LAK predicts that Pb2 S1 Se2 Sn1 (Imm2, No. 44) (remark: doubtful: it includes the strain energy of another functional's geometry) has an E_form of -0.6 eV atom⁻¹.